PET-OMat-S+D3(BJ) (machine-learned potential) run on rock-salt NaF (space group Fm-3m), (001) facet, 11.4 Å film finished: surface formation energy = 0.52 J/m²